ωB97M-V//r²SCAN+rVV10 run on a-SiO2 (4.1 OH/nm²), reaction O-[C5H13O2Si]* + Ru(EtCp)2 → O-Ru(EtCp)* + [C5H13O2Si]EtCp (Ru(EtCp)2 = bis(ethylcyclopentadienyl)ruthenium) at a full inhibitor layer of trimethoxy(propyl)silane (bound by Si(nPr)(OMe)3 + H* → SiC5H13O2* + CH4O; 2.8 per nm²), less one molecule per cell,, 1.45 nm² cell (remark: not checked against measurements; from a constrained structure, not a true saddle; one patch of a glass that a learned potential made; the slab has a lower form) finished: transition-state energy (relative to the separated reactants) = 4.46 eV, activation barrier (from the adsorbed state) = 5.39 eV